crystal  space group  functional  result
C7H15N3O5  P21  r²SCAN+rVV10  NN H–O separation 0.97 Å; NN H–N separation 1.02 Å; NN C–H separation 1.09 Å; NN C–O separation 1.23 Å
LaNiRuGe2  I-4m2  DFT (r2SCAN)  NN Ni–Ge separation 2.41 Å; NN Ru–Ge separation 2.41 Å; NN La–Ge separation 3.23 Å
Tl2MnCrBr6  I4/m  r²SCAN+U+rVV10  NN Cr–Br separation 2.54 Å; NN Mn–Br separation 2.65 Å; NN Tl–Br separation 3.38 Å
SiSeS  Cmmm  r²SCAN+rVV10  NN Si–S separation 2.13 Å; NN Si–Se separation 2.29 Å
tetragonal CaNi5Ge3  P4/mbm, no. 127  DFT (r2SCAN)  NN Ni–Ge separation 2.34 Å; d_NN(Ni–Ni) 2.42 Å; NN Ca–Ni separation 3.10 Å
tetragonal HfNbCu  P4/nmm, no. 129  DFT (r2SCAN)  d_NN(Cu–Cu) 2.66 Å; NN Hf–Cu separation 2.73 Å; d_NN(Nb–Nb) 2.80 Å
triclinic C12H18O5  P-1, no. 2  r²SCAN+rVV10  NN H–O separation 1.01 Å; NN C–H separation 1.08 Å; NN C–O separation 1.24 Å; d_NN(C–C) 1.34 Å
hexagonal ErCo3Ga2  P6/mmm, no. 191  DFT (r2SCAN)  d_NN(Co–Co) 2.39 Å; NN Co–Ga separation 2.44 Å; NN Er–Co separation 2.80 Å
CaZnAl  Imm2  DFT (r2SCAN)  NN Zn–Al separation 2.63 Å; NN Ca–Al separation 3.12 Å; NN Ca–Zn separation 3.15 Å
orthorhombic Nb3Mn2Al3  Immm, no. 71  DFT (r2SCAN)  NN Mn–Al separation 2.68 Å; NN Nb–Mn separation 2.73 Å; d_NN(Nb–Nb) 2.83 Å; NN Nb–Al separation 2.85 Å
tetragonal Ag3BiO3  I4_1, no. 80  DFT (r2SCAN)  NN Bi–O separation 2.06 Å; NN Ag–O separation 2.13 Å
tetragonal WFe2Ni  I-4m2, no. 119  DFT (r2SCAN)  d_NN(Fe–Fe) 2.56 Å; NN W–Fe separation 2.56 Å; NN W–Ni separation 2.56 Å
orthorhombic LaNiPtAl5  Imm2, no. 44  DFT (r2SCAN)  NN Ni–Al separation 2.26 Å; NN Pt–Al separation 2.40 Å; NN La–Ni separation 3.24 Å
CsLiUF8  I-4  DFT (r2SCAN)  NN Li–F separation 1.92 Å; NN U–F separation 2.10 Å; NN Cs–F separation 2.94 Å
triclinic Li2Cu5Si4O14  P-1, no. 2  r²SCAN+U  NN Si–O separation 1.60 Å; NN Cu–O separation 1.88 Å; NN Li–O separation 1.95 Å
cubic WCr4Al  F-43m, no. 216  DFT (r2SCAN)  d_NN(Cr–Cr) 2.37 Å; NN Cr–Al separation 2.79 Å; NN W–Cr separation 2.79 Å